Computed values

Q: What does r²SCAN-L give for orthorhombic Mo2SiGe [Cmmm, No. 65]?
A: The formation energy per atom is 0.2 eV atom⁻¹.

Task: estimate the rVV10 result for trigonal HfV2SSe5 [P3m1, No. 156].
Answer: formation energy per atom -0.9 eV atom⁻¹

Task: estimate the HSEsol result for hexagonal VRu3 [P63/mmc, No. 194].
Answer: density of electronic states g(E) within roughly 0.2 eV on either side of the Fermi level 1.074 states/eV per atom

Task: estimate the BLYP+U result for rhombohedral NaGdSe2 [R-3m, No. 166].
Answer: magnetic moment per atom 1.8 μ_B/atom

Q: What does DFT (LDA) give for TaSi [Pnma] (+1% uniaxial strain along [001])?
A: The density of electronic states g(E) within roughly 0.2 eV on either side of the Fermi level is 0.518 states/eV per atom, the total energy per atom referenced to zero strain is 1.394 meV/atom and the uniaxial normal stress (compression negative) is 3.228 GPa.

Task: estimate the vdW-DF-C09 result for hexagonal Zr3NiAgCuAl3 [P-6, No. 174].
Answer: mean atomic volume 17 Å³ per atom

Q: What does PET-OMAD-S (machine-learned potential) give for In4SSe [C2/m] (+2% biaxial strain in the (001) plane)?
A: The wavenumber of the lowest-lying optical phonon at the Brillouin zone centre (negative if imaginary) is 35.81 cm⁻¹.

Q: What does DSH give for K2Ca2IBr5 [Amm2]?
A: The theoretical electronic band gap is 6.2 eV.